free pair of neutral potassium and germanium atoms, lowest-energy state found, with respect to the isolated atoms / scalar-relativistic MP2 (remark: not checked against measurements) / interaction potential at an internuclear distance of 1.1 Å 70.90 eV / interaction potential at an internuclear distance of 1.2 Å 47.69 eV / interaction potential at an internuclear distance of 1.3 Å 32.27 eV / interaction potential at an internuclear distance of 1.4 Å 22.08 eV / interaction potential at an internuclear distance of 1.5 Å 15.31 eV / interaction potential at an internuclear distance of 1.6 Å 10.76 eV
free pair of neutral argon and manganese atoms, lowest-energy state found, with respect to the isolated atoms / scalar-relativistic Hartree-Fock (remark: not checked against measurements) / interaction potential at an internuclear distance of 0.2 Å 8622.9 eV / interaction potential at an internuclear distance of 0.25 Å 5427.5 eV / interaction potential at an internuclear distance of 0.3 Å 3558.3 eV / interaction potential at an internuclear distance of 0.35 Å 2414.3 eV / interaction potential at an internuclear distance of 0.4 Å 1681.7 eV / interaction potential at an internuclear distance of 0.45 Å 1209.3 eV
free pair of neutral germanium and cadmium atoms, lowest-energy state found, with respect to the isolated atoms / scalar-relativistic CCSD(T) (remark: not checked against measurements) / interaction potential at an internuclear distance of 2.4 Å -0.396 eV
an isolated pair of neutral Ga atoms, lowest electronic state found, relative to the separate atoms / scalar-relativistic PBE0 (remark: not checked against measurements) / interaction potential at an internuclear distance of 0.25 Å 9824.2 eV / interaction potential at an internuclear distance of 0.3 Å 6465.2 eV / interaction potential at an internuclear distance of 0.35 Å 4298.8 eV / interaction potential at an internuclear distance of 0.4 Å 2917.4 eV / interaction potential at an internuclear distance of 0.45 Å 2060.0 eV / interaction potential at an internuclear distance of 0.5 Å 1505.3 eV
free pair of neutral argon and scandium atoms, lowest-energy state found, with respect to the isolated atoms / scalar-relativistic MP2 (remark: not checked against measurements) / interaction potential at an internuclear distance of 0.5 Å 850.0 eV / interaction potential at an internuclear distance of 0.6 Å 516.6 eV / interaction potential at an internuclear distance of 0.7 Å 329.6 eV / interaction potential at an internuclear distance of 0.8 Å 206.7 eV / interaction potential at an internuclear distance of 0.9 Å 130.6 eV / interaction potential at an internuclear distance of 1 Å 87.13 eV
free pair of neutral arsenic and rubidium atoms, lowest-energy state found, with respect to the isolated atoms / scalar-relativistic Hartree-Fock (remark: not checked against measurements) / interaction potential at an internuclear distance of 2.2 Å 3.525 eV / interaction potential at an internuclear distance of 2.4 Å 1.749 eV / interaction potential at an internuclear distance of 2.6 Å 0.767 eV / interaction potential at an internuclear distance of 2.8 Å 0.271 eV
an isolated pair of neutral B and Ga atoms, lowest electronic state found, relative to the separate atoms / scalar-relativistic ωB97M-V (remark: not checked against measurements) / interaction potential at an internuclear distance of 1.4 Å 3.861 eV / interaction potential at an internuclear distance of 1.5 Å 1.649 eV / interaction potential at an internuclear distance of 1.6 Å 0.213 eV / interaction potential at an internuclear distance of 1.8 Å -1.206 eV
free pair of neutral hydrogen and vanadium atoms, lowest-energy state found, with respect to the isolated atoms / scalar-relativistic Hartree-Fock (remark: not checked against measurements) / interaction potential at an internuclear distance of 1.2 Å 1.356 eV / interaction potential at an internuclear distance of 1.3 Å 0.090 eV
free pair of neutral silicon and germanium atoms, lowest-energy state found, with respect to the isolated atoms / scalar-relativistic PBE0 (remark: not checked against measurements) / interaction potential at an internuclear distance of 0.5 Å 887.9 eV / interaction potential at an internuclear distance of 0.6 Å 509.7 eV / interaction potential at an internuclear distance of 0.7 Å 289.6 eV / interaction potential at an internuclear distance of 0.8 Å 170.3 eV / interaction potential at an internuclear distance of 0.9 Å 104.9 eV / interaction potential at an internuclear distance of 1 Å 67.20 eV
an isolated pair of neutral Os and Pb atoms, lowest electronic state found, relative to the separate atoms / scalar-relativistic MP2 (remark: not checked against measurements) / interaction potential at an internuclear distance of 0.45 Å 8149.1 eV / interaction potential at an internuclear distance of 1 Å 365.0 eV / interaction potential at an internuclear distance of 1.1 Å 233.9 eV
free pair of neutral sodium and chromium atoms, lowest-energy state found, with respect to the isolated atoms / scalar-relativistic MP2 (remark: not checked against measurements; less sure, as one determinant describes the pair poorly) / interaction potential at an internuclear distance of 2 Å 1.117 eV / interaction potential at an internuclear distance of 2.2 Å 0.332 eV / interaction potential at an internuclear distance of 2.4 Å -0.107 eV / interaction potential at an internuclear distance of 2.6 Å -0.331 eV
free pair of neutral selenium and platinum atoms, lowest-energy state found, with respect to the isolated atoms / scalar-relativistic MP2 (remark: not checked against measurements; lacks spin-orbit coupling, which matters here) / interaction potential at an internuclear distance of 1.1 Å 130.4 eV / interaction potential at an internuclear distance of 1.2 Å 79.45 eV / interaction potential at an internuclear distance of 1.3 Å 47.69 eV / interaction potential at an internuclear distance of 1.4 Å 27.68 eV / interaction potential at an internuclear distance of 1.5 Å 14.97 eV / interaction potential at an internuclear distance of 1.6 Å 6.925 eV
free pair of neutral carbon and chlorine atoms, lowest-energy state found, with respect to the isolated atoms / scalar-relativistic MP2 (remark: not checked against measurements) / interaction potential at an internuclear distance of 0.35 Å 734.0 eV / interaction potential at an internuclear distance of 0.4 Å 523.3 eV / interaction potential at an internuclear distance of 0.45 Å 385.0 eV / interaction potential at an internuclear distance of 0.5 Å 292.0 eV / interaction potential at an internuclear distance of 0.6 Å 180.7 eV / interaction potential at an internuclear distance of 0.7 Å 114.6 eV
free pair of neutral scandium and titanium atoms, lowest-energy state found, with respect to the isolated atoms / scalar-relativistic MP2 (remark: not checked against measurements) / interaction potential at an internuclear distance of 0.7 Å 305.3 eV / interaction potential at an internuclear distance of 0.8 Å 176.9 eV / interaction potential at an internuclear distance of 0.9 Å 110.8 eV / interaction potential at an internuclear distance of 1 Å 71.07 eV / interaction potential at an internuclear distance of 1.1 Å 44.57 eV / interaction potential at an internuclear distance of 1.2 Å 27.41 eV
an isolated pair of neutral Li and Cr atoms, lowest electronic state found, relative to the separate atoms / scalar-relativistic LDA (remark: not checked against measurements) / interaction potential at an internuclear distance of 0.7 Å 65.99 eV / interaction potential at an internuclear distance of 0.8 Å 40.38 eV / interaction potential at an internuclear distance of 0.9 Å 24.78 eV / interaction potential at an internuclear distance of 1 Å 15.56 eV / interaction potential at an internuclear distance of 1.1 Å 10.26 eV / interaction potential at an internuclear distance of 1.2 Å 7.133 eV
free pair of neutral oxygen and strontium atoms, lowest-energy state found, with respect to the isolated atoms / scalar-relativistic r2SCAN (remark: not checked against measurements) / interaction potential at an internuclear distance of 1 Å 41.93 eV / interaction potential at an internuclear distance of 1.1 Å 23.61 eV / interaction potential at an internuclear distance of 1.2 Å 12.71 eV / interaction potential at an internuclear distance of 1.3 Å 5.961 eV / interaction potential at an internuclear distance of 1.4 Å 1.605 eV / interaction potential at an internuclear distance of 1.5 Å -1.244 eV
an isolated pair of neutral Se and Au atoms, lowest electronic state found, relative to the separate atoms / scalar-relativistic CCSD(T) (remark: not checked against measurements) / interaction potential at an internuclear distance of 1.1 Å 136.8 eV / interaction potential at an internuclear distance of 1.2 Å 85.04 eV / interaction potential at an internuclear distance of 1.3 Å 52.84 eV / interaction potential at an internuclear distance of 1.4 Å 32.49 eV / interaction potential at an internuclear distance of 1.5 Å 19.46 eV / interaction potential at an internuclear distance of 1.6 Å 11.07 eV
free pair of neutral scandium and arsenic atoms, lowest-energy state found, with respect to the isolated atoms / scalar-relativistic Hartree-Fock (remark: not checked against measurements) / interaction potential at an internuclear distance of 0.6 Å 681.7 eV / interaction potential at an internuclear distance of 0.7 Å 414.5 eV / interaction potential at an internuclear distance of 0.8 Å 267.9 eV / interaction potential at an internuclear distance of 0.9 Å 176.8 eV / interaction potential at an internuclear distance of 1 Å 116.9 eV / interaction potential at an internuclear distance of 1.1 Å 76.89 eV
free pair of neutral arsenic and yttrium atoms, lowest-energy state found, with respect to the isolated atoms / scalar-relativistic MP2 (remark: not checked against measurements) / interaction potential at an internuclear distance of 0.4 Å 3854.2 eV / interaction potential at an internuclear distance of 0.45 Å 2757.1 eV / interaction potential at an internuclear distance of 0.5 Å 2043.5 eV / interaction potential at an internuclear distance of 0.6 Å 1112.0 eV / interaction potential at an internuclear distance of 0.7 Å 626.0 eV / interaction potential at an internuclear distance of 0.8 Å 379.2 eV
free pair of neutral helium and iodine atoms, lowest-energy state found, with respect to the isolated atoms / scalar-relativistic MP2 (remark: not checked against measurements) / interaction potential at an internuclear distance of 1.4 Å 6.445 eV / interaction potential at an internuclear distance of 1.5 Å 4.675 eV / interaction potential at an internuclear distance of 1.6 Å 3.403 eV / interaction potential at an internuclear distance of 1.8 Å 1.805 eV / interaction potential at an internuclear distance of 2 Å 0.946 eV / interaction potential at an internuclear distance of 2.2 Å 0.484 eV
an isolated pair of neutral Ca and Pb atoms, lowest electronic state found, relative to the separate atoms / scalar-relativistic r2SCAN (remark: not checked against measurements; lacks spin-orbit coupling, which matters here) / interaction potential at an internuclear distance of 1 Å 192.7 eV / interaction potential at an internuclear distance of 1.1 Å 130.2 eV / interaction potential at an internuclear distance of 1.2 Å 89.13 eV / interaction potential at an internuclear distance of 1.3 Å 61.39 eV / interaction potential at an internuclear distance of 1.4 Å 42.39 eV / interaction potential at an internuclear distance of 1.5 Å 29.30 eV
free pair of neutral calcium and mercury atoms, lowest-energy state found, with respect to the isolated atoms / scalar-relativistic MP2 (remark: not checked against measurements) / interaction potential at an internuclear distance of 3 Å 0.098 eV / interaction potential at an internuclear distance of 3.25 Å -0.030 eV
free pair of neutral titanium and barium atoms, lowest-energy state found, with respect to the isolated atoms / scalar-relativistic Hartree-Fock (remark: not checked against measurements) / interaction potential at an internuclear distance of 1.3 Å 59.31 eV / interaction potential at an internuclear distance of 1.4 Å 41.87 eV / interaction potential at an internuclear distance of 1.5 Å 29.84 eV / interaction potential at an internuclear distance of 1.6 Å 21.48 eV / interaction potential at an internuclear distance of 1.8 Å 11.27 eV / interaction potential at an internuclear distance of 2 Å 6.221 eV
free pair of neutral gallium and cesium atoms, lowest-energy state found, with respect to the isolated atoms / scalar-relativistic Hartree-Fock (remark: not checked against measurements) / interaction potential at an internuclear distance of 0.3 Å 10077.6 eV / interaction potential at an internuclear distance of 0.35 Å 6818.7 eV / interaction potential at an internuclear distance of 0.4 Å 4781.9 eV / interaction potential at an internuclear distance of 0.45 Å 3360.5 eV / interaction potential at an internuclear distance of 0.5 Å 2425.1 eV / interaction potential at an internuclear distance of 0.6 Å 1365.9 eV
free pair of neutral sulfur and niobium atoms, lowest-energy state found, with respect to the isolated atoms / scalar-relativistic ωB97M-V (remark: not checked against measurements) / interaction potential at an internuclear distance of 0.5 Å 1226.8 eV / interaction potential at an internuclear distance of 0.6 Å 702.5 eV / interaction potential at an internuclear distance of 0.7 Å 435.2 eV / interaction potential at an internuclear distance of 0.8 Å 278.6 eV / interaction potential at an internuclear distance of 0.9 Å 178.2 eV / interaction potential at an internuclear distance of 1 Å 112.9 eV
an isolated pair of neutral Be and Ru atoms, lowest electronic state found, relative to the separate atoms / scalar-relativistic Hartree-Fock (remark: not checked against measurements) / interaction potential at an internuclear distance of 0.9 Å 50.21 eV / interaction potential at an internuclear distance of 1 Å 31.47 eV / interaction potential at an internuclear distance of 1.1 Å 19.80 eV / interaction potential at an internuclear distance of 1.2 Å 12.81 eV / interaction potential at an internuclear distance of 1.3 Å 8.191 eV / interaction potential at an internuclear distance of 1.4 Å 5.086 eV
free pair of neutral potassium and tin atoms, lowest-energy state found, with respect to the isolated atoms / scalar-relativistic r2SCAN (remark: not checked against measurements) / interaction potential at an internuclear distance of 0.25 Å 9861.6 eV / interaction potential at an internuclear distance of 0.3 Å 6545.4 eV / interaction potential at an internuclear distance of 0.35 Å 4415.6 eV / interaction potential at an internuclear distance of 0.4 Å 3102.2 eV / interaction potential at an internuclear distance of 0.45 Å 2254.0 eV / interaction potential at an internuclear distance of 0.5 Å 1686.1 eV
free pair of neutral sodium and vanadium atoms, lowest-energy state found, with respect to the isolated atoms / scalar-relativistic r2SCAN (remark: not checked against measurements; r2SCAN's free V atom has a configuration that isn't the lowest in CCSD(T)) / interaction potential at an internuclear distance of 1.3 Å 15.48 eV / interaction potential at an internuclear distance of 1.4 Å 10.18 eV / interaction potential at an internuclear distance of 1.5 Å 6.849 eV / interaction potential at an internuclear distance of 1.6 Å 4.732 eV / interaction potential at an internuclear distance of 1.8 Å 2.393 eV / interaction potential at an internuclear distance of 2 Å 1.023 eV
free pair of neutral potassium and bromine atoms, lowest-energy state found, with respect to the isolated atoms / scalar-relativistic PBE0 (remark: not checked against measurements) / interaction potential at an internuclear distance of 1.1 Å 85.75 eV / interaction potential at an internuclear distance of 1.2 Å 58.11 eV / interaction potential at an internuclear distance of 1.3 Å 40.37 eV / interaction potential at an internuclear distance of 1.4 Å 28.74 eV / interaction potential at an internuclear distance of 1.5 Å 20.36 eV / interaction potential at an internuclear distance of 1.6 Å 13.83 eV
free pair of neutral chlorine and thallium atoms, lowest-energy state found, with respect to the isolated atoms / scalar-relativistic r2SCAN (remark: not checked against measurements; lacks spin-orbit coupling, which matters here) / interaction potential at an internuclear distance of 1 Å 157.1 eV / interaction potential at an internuclear distance of 1.1 Å 102.5 eV / interaction potential at an internuclear distance of 1.2 Å 67.55 eV / interaction potential at an internuclear distance of 1.3 Å 44.35 eV / interaction potential at an internuclear distance of 1.4 Å 28.58 eV / interaction potential at an internuclear distance of 1.5 Å 17.76 eV
an isolated pair of neutral V and Tc atoms, lowest electronic state found, relative to the separate atoms / scalar-relativistic r2SCAN (remark: not checked against measurements) / interaction potential at an internuclear distance of 0.25 Å 10157.2 eV / interaction potential at an internuclear distance of 0.3 Å 6733.8 eV / interaction potential at an internuclear distance of 0.35 Å 4493.3 eV / interaction potential at an internuclear distance of 0.4 Å 3126.9 eV / interaction potential at an internuclear distance of 0.45 Å 2246.5 eV / interaction potential at an internuclear distance of 0.5 Å 1648.3 eV
free pair of neutral magnesium and yttrium atoms, lowest-energy state found, with respect to the isolated atoms / scalar-relativistic ωB97M-V (remark: not checked against measurements) / interaction potential at an internuclear distance of 0.5 Å 975.1 eV / interaction potential at an internuclear distance of 0.6 Å 551.5 eV / interaction potential at an internuclear distance of 0.7 Å 326.9 eV / interaction potential at an internuclear distance of 0.8 Å 207.9 eV / interaction potential at an internuclear distance of 0.9 Å 140.5 eV / interaction potential at an internuclear distance of 1 Å 98.57 eV